Calculations on Mg<sub>4</sub>Pd<sub>5</sub>Pt<sub>4</sub> (space group I4/m, tetragonal) with r2SCAN yield an average Mg Bader charge of 1.62 e, an average Pd Bader charge of -0.61 e and an average Pt Bader charge of -0.85 e.
Calculations on Zr<sub>2</sub>NH<sub>2</sub> (space group P-3m1, trigonal) with r2SCAN yield an average Zr Bader charge of 1.77 e, an average N Bader charge of -1.94 e and an average H Bader charge of -0.80 e.
Calculations on Mg<sub>4</sub>Au<sub>2</sub>Ga (space group R-3m, rhombohedral) with r2SCAN yield an average Mg Bader charge of 1.55 e, an average Au Bader charge of -2.58 e and an average Ga Bader charge of -1.05 e.
With r2SCAN, we obtain for Ni<sub>2</sub>AlSi (space group P4/mmm, tetragonal) an average Ni Bader charge of -1.11 e, an average Al Bader charge of 1.78 e and an average Si Bader charge of 0.45 e.
Calculations on MgRh5Zn4 (space group P4/mmm) with r2SCAN yield an average Mg Bader charge of 1.59 e, an average Rh Bader charge of -0.68 e and an average Zn Bader charge of 0.46 e.
Calculations on CoNi<sub>4</sub>Cu (space group P4/mmm, tetragonal) with r2SCAN yield an average Co Bader charge of 0.15 e, an average Ni Bader charge of -0.04 e and an average Cu Bader charge of 0.03 e.
Calculations on Ti<sub>8</sub>C<sub>3</sub>N<sub>4</sub> (space group C2/m, monoclinic) with r2SCAN yield an average Ti Bader charge of 1.65 e, an average C Bader charge of -1.99 e and an average N Bader charge of -1.82 e.
Calculations on La4As2SeS (space group Imma) with r²SCAN+rVV10 yield an average La Bader charge of 1.62 e, an average As Bader charge of -1.77 e, an average Se Bader charge of -1.45 e and an average S Bader charge of -1.50 e.